DFT results

| compound | space group | theory | result |
|---|---|---|---|
| Zr2Nb4C3As3 | C2/c | DFT (r2SCAN) | electric field gradient (EFG) V$_{zz}$ at zirconium nuclei -2.40 ×10²¹ V/m²; asymmetry parameter of the electric field gradient at Zr 0.31; Zr NQCC (absolute value) 10.2 MHz; highest pure quadrupole resonance frequency of zirconium 3.01 MHz |
| nickel monoaluminide | R$\bar{3}$ | DFT (r2SCAN) | NN Ni–Al separation 2.42 Å |
| MoRhPt | Imm2 | DFT (r2SCAN) | CIELAB lightness L* 85; a* value 0.00; CIE b* -3; C* 3 |
| HfV$_{3}$B$_{4}$ | Pmm2 | DFT (r2SCAN) | unscreened plasma frequency 3.22 eV; rms band velocity at the Fermi level 3.68 ×10⁵ m/s; figure of merit ρ$_{0λ}$ 18.4 ×10⁻¹⁶ Ω m²; ω$_{p}$,min 2.44 eV; maximum Drude plasma frequency 3.90 eV; resistivity–mean free path product along the best axis 13.3 ×10⁻¹⁶ Ω m² |
| Na$_{3}$CePu$_{2}$Se$_{6}$ | C2/m | r²SCAN+rVV10 | magnitude of the spin contribution to the cerium magnetic moment in the presence of SOC 1.00 Bohr magnetons; magnitude of the spin contribution to the plutonium magnetic moment in the presence of SOC 4.64 Bohr magnetons |
| RaSrHfSnO$_{6}$ | F$\bar{4}$3m | DFT (r2SCAN) | avg. Bader charge (Ra) 1.60 e; avg. Bader charge (Sr) 1.65 e; avg. Bader charge (Hf) 2.68 e; avg. Bader charge (Sn) 2.57 e; avg. Bader charge (O) -1.42 e |
| RbZnIBr$_{2}$ | P2$_{1}$/m | r²SCAN+rVV10 | NN Zn–Br separation 2.34 Å; NN Zn–I separation 2.55 Å; NN Rb–Br separation 3.47 Å |
| La$_{2}$AuZnSi$_{2}$ | P$\bar{6}$m2 | DFT (r2SCAN) | mean atomic volume 23.2 Å3/atom |
| Y4RhTeSe2 | P2/m | r²SCAN+rVV10 | E$_{form}$ -1.58 eV atom⁻¹ |
| C14H10Cu2N6O | Pc | r²SCAN+rVV10 | energy above hull (E$_{hull}$) 274 meV/atom; atomization energy per atom 5.15 eV atom⁻¹; density 1.77 g/cc |
| C28H24Cd2N6O12 | P-1 | hybrid DFT (HSE06) | calculated band gap 3.72 eV |
| In$_{3}$SnSe$_{6}$ | P2$_{1}$/m | r²SCAN+rVV10 | electronic density of states at the Fermi level N(E$_{F}$) 0.12 per eV per atom |
| BaPmAgTe$_{3}$ | Cmcm | r²SCAN+rVV10 | E(VB) − E(VB−1) 0.00 eV |
| K3WO(SH)S3 | Pmn21 | r²SCAN+rVV10 | electric field gradient (EFG) V$_{zz}$ at tungsten nuclei -7.79 ×10²¹ V/m²; asymmetry parameter of the electric field gradient at W 0.47; electric field gradient (EFG) V$_{zz}$ at oxygen nuclei 0.45 ×10²¹ V/m²; asymmetry parameter of the electric field gradient at O 0.83; O NQCC (absolute value) 0.279 MHz; highest pure quadrupole resonance frequency of oxygen 0.076 MHz |
| Sc$_{4}$MgPdAl$_{2}$ | R$\bar{3}$m | DFT (r2SCAN) | B$_{0}$ 80 GPa |
| ordered Ba$_{0.5}$Sr$_{0.5}$RuO$_{4}$ | R$\bar{3}$ | DFT (r2SCAN) | calculated band gap 1.30 eV |
| Ca4Ag2O | I4/mmm | DFT (r2SCAN) | mean atomic volume 24.5 Å3/atom |
| Cs$_{2}$AgF$_{8}$ | C2/m | hybrid DFT (HSE06) | calculated minimum direct band gap 1.64 eV |
| Ti3Ni2Ga3 | P-62m | DFT (r2SCAN) | NN Ti–Ni separation 2.51 Å; NN Ni–Ga separation 2.58 Å |
| Ba2RhAg | P21/m | DFT (r2SCAN) | elastic shear modulus 11.9 GPa; Young's modulus of elasticity 31.4 GPa; Poisson ratio 0.32; density 6.40 g/cc; bulk modulus of elasticity 28.7 GPa; universal anisotropy factor A$_{U}$ 0.37 |
| Th$_{3}$PaSe$_{4}$ | I4/mmm | r²SCAN+rVV10 | NN Pa–Se separation 2.90 Å; NN Th–Se separation 2.94 Å |
| MgRu$_{2}$Sn | Fm$\bar{3}$m | DFT (r2SCAN) | volume-normalized absorption cross section of a small nanosphere in water (400–700 nm) 18 μm²/μm³; volume-normalized absorption cross section of a small nanosphere in water (700–1350 nm) 13 μm²/μm³ |
| CaZn3V4O12 | P-1 | r²SCAN+U | net magnetization 0.20 Bohr magnetons per atom |
| V$_{2}$PdPt | Cmmm | DFT (r2SCAN) | Fermi-level DOS projected onto V 3d orbitals (per eV per V atom) 1.28; Fermi-level DOS projected onto Pd 4d orbitals (per eV per Pd atom) 0.43; Fermi-level DOS projected onto Pt 5d orbitals (per eV per Pt atom) 0.39 |
| V$_{3}$Mn$_{4}$Fe | P4/mmm | DFT (r2SCAN) | V 3d electron count per atom (filled states) 3.9; occupied V 3d band centre relative to E$_{F}$ -1.88 eV; Mn 3d electron count per atom (filled states) 5.8; occupied Mn 3d band centre relative to E$_{F}$ -2.24 eV; Fe 3d electron count per atom (filled states) 6.7; occupied Fe 3d band centre relative to E$_{F}$ -2.61 eV |
| C$_{18}$H$_{17}$FN$_{2}$O | P$\bar{1}$ | r²SCAN+rVV10 | electron mass parallel to the a-axis 3.9 m_0; effective electron mass at 2° to the c direction 9.0 m_0 |
| La$_{4}$ScZn$_{5}$ | P4/mmm | DFT (r2SCAN) | CIELAB lightness L* 82; a* value 0.00; CIE b* -2; C* 2 |
| AgMn3(H2AsO4)(AsO4)2 | C2/c | r²SCAN+U | electric field gradient (EFG) V$_{zz}$ at silver nuclei 14.3 ×10²¹ V/m²; asymmetry parameter of the electric field gradient at Ag 0.19; electric field gradient (EFG) V$_{zz}$ at hydrogen nuclei 1.21 ×10²¹ V/m²; asymmetry parameter of the electric field gradient at H 0.32; H NQCC (absolute value) 0.083 MHz; highest pure quadrupole resonance frequency of hydrogen 0.069 MHz |
| Sr$_{2}$Ca$_{4}$Sb$_{3}$F$_{2}$ | I4/mmm | r²SCAN+rVV10 | D(E$_{F}$) with spin-orbit interaction 0.45 per eV per atom |
| MgFe$_{4}$(PO$_{4}$)$_{4}$ | P$\bar{1}$ | r²SCAN+U | NN P–O separation 1.50 Å; NN Fe–O separation 1.86 Å; NN Mg–O separation 2.03 Å |
| HfCu | P4/nmm | DFT (r2SCAN) | mean atomic volume 16.7 Å3/atom |
| ordered CoGa$_{0.75}$Al$_{0.25}$ | P4/mmm | DFT (r2SCAN) | unscreened plasma frequency 4.32 eV; rms band velocity at the Fermi level 5.26 ×10⁵ m/s; figure of merit ρ$_{0λ}$ 14.4 ×10⁻¹⁶ Ω m²; ω$_{p}$,min 3.19 eV; maximum Drude plasma frequency 4.79 eV; resistivity–mean free path product along the best axis 11.5 ×10⁻¹⁶ Ω m² |